* ordered Mg0.5Zn0.5O(11-20) in R3m, 9.8 Å thick film: HSEsol ionisation energy 6.80 eV
* Sc2Se2Te in R3m, sheet, 1 layer: DFT (LDA) (remark: doubtful) ionisation energy 5.72 eV
* Ge2SiC(11-20) in P3m1, 3.5 Å thick film: DFT (PBEsol) ionisation energy 4.83 eV
* AlInTeSe, two-dimensional structure: hybrid DFT (HSE06) (remark: doubtful) ionisation energy 5.73 eV